DFT results

Formula, Symmetry, Method, Remark, Formation energy [eV/atom]
TiWO4, Cmmm, PBEsol, doubtful: it includes the strain energy of another functional's geometry, -2.52
SnPtSe4, "P-3m1, #164", rVV10, -, -0.32